PET-MAD-S 1.6 (machine-learned potential) run on GeSiC3 (space group Cm), neutral C vacancy (next to 3 C), 50-atom cell, from the pure elements finished: E_f = 1.0 eV
r2SCAN+SOC run on HgLiKF6 (space group P312, #149), neutral K self-interstitial (K_i), 27-atom cell, μ_i = μ_i(pure element) finished: E_f = -5.6 eV
MACE-MPA-0 (machine-learned potential) run on InGaAl2N4 (space group C2/m), neutral Ga-on-In antisite, 32-atom cell, from the pure elements finished: E_f = -0.8 eV
PET-OMAD-S+D3(BJ) (machine-learned potential) run on MoWS4, neutral S-on-W antisite defect (S_W) in a sheet, 24-atom cell, μ_i = μ_i(pure element) finished: E_f = 5.0 eV
r2SCAN+rVV10 run on NiMn2Ge (space group P4/mmm, #123), neutral Mn-on-Ni antisite defect (Mn_Ni), 32-atom cell, μ_i = μ_i(pure element) finished: E_f = 0.8 eV
r2SCAN+SOC run on Hg3Zn5Te8 (space group Cm), neutral Te vacancy (site 3 of 6), 32-atom cell, from the pure elements (remark: doubtful: it includes the strain energy of another functional's geometry) finished: E_f = 3.3 eV
PET-OMat-S+D3(BJ) (machine-learned potential) run on Cd2ZnSSe2 (space group Pm), neutral Zn vacancy (next to 2 S and 2 Se), 48-atom cell, from the pure elements finished: E_f = 2.6 eV
PET-OMat-S (machine-learned potential) run on Ti2FePt2CuAl2 (space group P-4m2), neutral Ti-on-Al antisite, 32-atom cell, from the pure elements finished: E_f = 0.8 eV
DFT-HSE06 run on Ru3TaB (space group Pm-3m, #221), neutral Ta self-interstitial (Ta_i), 40-atom cell, μ_i = μ_i(pure element) (remark: doubtful: it includes the strain energy of another functional's geometry) finished: E_f = 4.7 eV
PET-OMat-S (machine-learned potential) run on ZnCu2GeS3Te (space group Cm, #8), neutral Zn vacancy (V_Zn), 32-atom cell, μ_i = μ_i(pure element) finished: E_f = 1.4 eV
DFT-r2SCAN run on AlGaNiRu (space group Pmmm, #47), neutral Ga vacancy (V_Ga), 32-atom cell, μ_i = μ_i(pure element) finished: E_f = 2.2 eV
SevenNet-0 (machine-learned potential) run on Sn2BaF5I (space group Pmma, #51), neutral I vacancy (V_I), 36-atom cell, μ_i = μ_i(pure element) finished: E_f = 1.4 eV
DFT-r2SCAN run on Mo3W2Ta3P8 (space group Pm, #6), neutral P vacancy (V_P) (site 8 of 8), 32-atom cell, μ_i = μ_i(pure element) finished: E_f = 3.6 eV
DFT-r2SCAN run on Pd2Pt6La2P (space group Cm, #8), neutral Pt vacancy (V_Pt) (8-fold site), 33-atom cell, μ_i = μ_i(pure element) finished: E_f = 2.1 eV
DFT-HSE06 run on WTiCN (space group P3, #143), neutral Ti vacancy (V_Ti) (site 1 of 3), 36-atom cell, μ_i = μ_i(pure element) (remark: doubtful: it includes the strain energy of another functional's geometry) finished: E_f = 7.5 eV
PET-OMat-S (machine-learned potential) run on Zn5Mg3S5Se3 (space group P3m1, #156), neutral Se vacancy (V_Se) (site 1 of 3), 64-atom cell, μ_i = μ_i(pure element) finished: E_f = 3.4 eV